compound, system, method, remark, C_Q(¹⁷O) [MHz]
amorphous InGaZnO4, "O atom (bonded to 4 Zn; 2.00 Å from the defect) at interstitial H (charge +1; as a hydroxyl; nearest metals Zn at 2.3 Å, In at 2.5 Å, Zn at 2.6 Å, Ga at 2.6 Å and Zn at 2.8 Å)", LAK on r2SCAN geometries, "such values missed their lab check; a learned potential made the glass; the sign means little, as η is near 1", -2.50